Computed values

Si-I, interstitial nitrogen, charge 0, spin 1/2, about Cs symmetry, nucleus: Si with 1 N at 1.77 Å and 3 Si at 2.33 to 2.46 Å, 3.01 Å from the atom with the most spin
functional: r²SCAN on HSE06 geometries
Voronoi spin population of the atom: 0.016 electrons